Computed values

formula; space group; case; method; result
BaIrSiO₆; P312, trigonal; uniaxial strain ∥ [11-20]: +2%, transverse dimensions constant; HSE06 hybrid DFT; "largest atomic spin magnetic moment 1.357 Bohr magnetons; E_strained − E_unstrained 4.172 meV atom⁻¹; uniaxial normal stress (compression negative) 4.821 GPa"
Pd; Fm-3m; +0.8% uniaxial strain along [111]; MACE-MPA-0 (machine-learned potential); "E_strained − E_unstrained 0.576 meV atom⁻¹; uniaxial normal stress (compression negative) 1.488 GPa"
Pt2CuIn; Pmmm; -; DFT (PBEsol); cell volume per atom 15.2 Å3/atom
FeSi; Pm-3m; at 6 GPa; DFT-LDA; "DOS near EF (about ±0.2 eV) 0.359 states/eV per atom; average band velocity magnitude at EF 2.104 10⁵ m/s"